Computed values

Q: What does HISS give for an interstitial C defect in the near-interface region of a SiO2/4H-SiC(1-100) stack (1.1 Å from interface 1 on the a-SiO2 side, q = +2: 1 C + 1 O neighbours, q = -2: 1 O neighbours) (remark: one site in one model; shallow levels aren't counted; includes a wider rearrangement of the stack; its rebonding leaves an atom further out short of a bond)?
A: The stable charge with the Fermi level at the VBM of 4H-SiC is 1 e and the stable charge with the Fermi level at the CBM of 4H-SiC is -1 e.